First-principles data

isolated neutral Co–Co atom pair, ΔE = E_pair − ΣE_atom, lowest electronic state identified by scalar-relativistic MP2 (remark: not checked against measurements) -> interaction energy (0.6 Å apart) 588.7 eV, interaction energy (0.7 Å apart) 321.6 eV, interaction energy (0.8 Å apart) 183.8 eV, interaction energy (0.9 Å apart) 105.6 eV, interaction energy (1 Å apart) 59.37 eV, interaction energy (2 Å apart) -0.975 eV
baddeleyite (zirconia), interstitial oxygen neighboring hydrogen at an interstitial site, charge 0, spin 1/2, about C1 symmetry, nucleus: O with 3 Zr at 2.04 to 2.13 Å, 2.38 Å from the atom with the most spin by HSE06 (remark: this charge is never the stable one) -> isotropic ¹⁷O hyperfine coupling a -23.6 MHz, axial ¹⁷O hyperfine coupling b (A∥ = a + 2b) -12.2 MHz, quadrupole coupling eQVzz/h of ¹⁷O 0.90 MHz, field-gradient asymmetry η 0.54, net spin on the atom (in its Voronoi cell) 0.069 electrons, net s spin on the atom (in its PAW sphere) 0.003 electrons
Ti-doped zinc-blende ZnO (2.08% of cation sites) with 2.08% compensating cation vacancies, fully relaxed, single Zn46TiO48 SQS by r2SCAN+rVV10 (remark: not checked against measurements) -> lattice constant a 4.542 Å
the aqueous cleavage of the Si-O bond of Si(OSi(OH)3)(OH)2-OSi(OH)3 (a cluster model of SiO2) by water, 3 further explicit waters, in pure water, associative path by PBE0-D3(BJ)/SMD//B3LYP-D4 (remark: this method missed its lab check; in ωB97M-V/SMD it lies below a neighboring minimum, so is no barrier from that side; a structure keeps a stray imaginary mode) -> Gibbs energy of the third transition state relative to the separated reactants (Si-O breaks, 25 °C) 70.1 kJ/mol